Within PET-OMAD-S (machine-learned potential), In2AsSb (P-4m2) is found to have a softest optical mode frequency at q = 0 (negative if unstable) of 43.69 cm^-1.

Within PET-OMAD-S (machine-learned potential), Zr2Cd (I4/mmm) is found to have a softest optical mode frequency at q = 0 (negative if unstable) of 97.89 cm^-1.

NaO3Cl (P2_1/m) was studied in PBEsol+D3, where its softest optical mode frequency at q = 0 (negative if unstable) equals 52.50 cm^-1.

D022 vanadium trialuminide (I4/mmm) (under biaxial strain of +2.4% in the (001) plane) was studied in GGA-PBEsol, where its softest optical mode frequency at q = 0 (negative if unstable) equals 212.5 cm^-1.

Within MACE-MPA-0 (machine-learned potential), GaAlNSb (R3m) (remark: doubtful: it relaxed to a cell whose proportions differ from the given one's by over 8%) is found to have a softest optical mode frequency at q = 0 (negative if unstable) of 62.14 cm^-1.

TaAlN (P4/nmm) was studied in PET-MAD-S 1.6 (machine-learned potential), where its softest optical mode frequency at q = 0 (negative if unstable) equals 81.21 cm^-1.

Within PET-OMat-S (machine-learned potential), Al2InGa3N6 (P31m) is found to have a softest optical mode frequency at q = 0 (negative if unstable) of 134.3 cm^-1.

VNb2TaO8 (P2/m) was studied in MACE-MPA-0 (machine-learned potential), where its softest optical mode frequency at q = 0 (negative if unstable) equals 48.74 cm^-1.

ScIn2AlO6 (Cm) was studied in MACE-MPA-0 (machine-learned potential) (remark: doubtful: it relaxed to a cell whose proportions differ from the given one's by over 8%), where its softest optical mode frequency at q = 0 (negative if unstable) equals 92.96 cm^-1.

Ti3Al (P63/mmc) (+1.2% shear strain between [0001] and [1-100]) was studied in GGA-PBEsol, where its softest optical mode frequency at q = 0 (negative if unstable) equals 142.2 cm^-1.

Within GGA-PBEsol, Sn4SeTe3 (P4/mmm) is found to have a softest optical mode frequency at q = 0 (negative if unstable) of -48.63 cm^-1.

Within PET-OMat-S (machine-learned potential), Al4NPAs2 (P-42m) is found to have a softest optical mode frequency at q = 0 (negative if unstable) of 107.5 cm^-1.

Within SevenNet-0 (machine-learned potential), α-Ti (P63/mmc) is found to have a softest optical mode frequency at q = 0 (negative if unstable) of 58.17 cm^-1.

Within GGA-PBEsol, CdHgTe2 (P3m1) is found to have a softest optical mode frequency at q = 0 (negative if unstable) of 21.18 cm^-1.

Within PET-MAD-S 1.6 (machine-learned potential), Hf5ZrN6 (P2/m) is found to have a softest optical mode frequency at q = 0 (negative if unstable) of 102.0 cm^-1.

Within GGA-PBE, LiMg6GaO8 (P4/mmm) (-2% uniaxial strain along [110]) is found to have a softest optical mode frequency at q = 0 (negative if unstable) of 149.3 cm^-1, a mean high-frequency relative permittivity of 3.415 and a static refractive index n(0) averaged over directions of 1.848.

Within r2SCAN+D4, MgAl2O4 (Imma) is found to have a softest optical mode frequency at q = 0 (negative if unstable) of 240.9 cm^-1.

Within GGA-PBEsol, YSc2InN4 (P4mm) (under biaxial strain of -1.5% in the (001) plane) is found to have a softest optical mode frequency at q = 0 (negative if unstable) of 107.9 cm^-1.

Within MEAM (force field), MnFe5Co (Cm) is found to have a softest optical mode frequency at q = 0 (negative if unstable) of 134.6 cm^-1.

2H-molybdenum ditelluride (P6_3/mmc) (under biaxial strain of +1% in the (0001) plane) was studied in LDA, where its softest optical mode frequency at q = 0 (negative if unstable) equals 25.83 cm^-1.

ScInN2 (C2/m) (+2.25% [001]/[010] shear strain) was studied in GGA-PBEsol, where its softest optical mode frequency at q = 0 (negative if unstable) equals 122.7 cm^-1 and its mean high-frequency relative permittivity equals 9.582.

A sheet of BiSbI6 (+0.8% biaxial strain in its plane) was studied in SevenNet-l3i5+D3(BJ) (machine-learned potential), where its softest optical mode frequency at q = 0 (negative if unstable) equals 29.17 cm^-1.

Within LDA, GeSb2S2Te2 (R3m) (under biaxial strain of +2% in the (0001) plane) is found to have a softest optical mode frequency at q = 0 (negative if unstable) of 42.20 cm^-1.

Within rev-vdW-DF2, TaSn (P63/mmc) is found to have a softest optical mode frequency at q = 0 (negative if unstable) of -43.17 cm^-1.

Cd2STe (P-4m2) was studied in LDA+U, where its softest optical mode frequency at q = 0 (negative if unstable) equals 40.30 cm^-1.

NaRuO2 (R-3m) (-3% strain applied along the [0001] axis) was studied in PET-OMat-S+D3(BJ) (machine-learned potential), where its softest optical mode frequency at q = 0 (negative if unstable) equals 194.8 cm^-1.

Within PET-OMat-S (machine-learned potential), PdNi3Ge2Si2 (Pm) is found to have a softest optical mode frequency at q = 0 (negative if unstable) of 107.1 cm^-1.

Within GGA-PBE, GaAlBi2 (P3m1) (-2.4% strain applied along the [0001] axis) is found to have a softest optical mode frequency at q = 0 (negative if unstable) of 25.01 cm^-1.

Within GGA-PBE, galena (lead sulfide) (-1.5% strain applied along the [001] axis) is found to have a softest optical mode frequency at q = 0 (negative if unstable) of 55.03 cm^-1.

Within SevenNet-l3i5 (machine-learned potential), Hf3W3Zr2C4 (P3m1) is found to have a softest optical mode frequency at q = 0 (negative if unstable) of -81.72 cm^-1.

HfWV2S8 (P2/m) was studied in MACE-MPA-0 (machine-learned potential), where its softest optical mode frequency at q = 0 (negative if unstable) equals 54.10 cm^-1.

Within GGA-PBE, Sc2PbSnO6 (R-3) is found to have a softest optical mode frequency at q = 0 (negative if unstable) of 53.63 cm^-1, a mean high-frequency relative permittivity of 4.914, a static refractive index n(0) averaged over directions of 2.217 and a birefringence Δn (n_e − n_o) of -0.190.